Calculated properties

formula; symmetry; case; method; formation energy [eV]
orthorhombic ordered In0.125Ga0.875P0.25As0.75; Cmm2; Ga_{i}^×, 32-atom cell, μi = μi(pure element); r2SCAN meta-GGA; 3.47
tetragonal TiNbPdZn; P4mm; V_{Zn}^×, 32-atom cell, μi = μi(pure element); r2SCAN meta-GGA; 1.91
monoclinic TlHfS2F; P21/m; V_{S}^× (2-fold site), 30-atom cell, μi = μi(pure element); r2SCAN meta-GGA; 4.15
hexagonal ordered SrGa1.5Al0.5; P-6m2; V_{Al}^×, 24-atom cell, μi = μi(pure element); MACE-MPA-0 (machine-learned potential); 1.22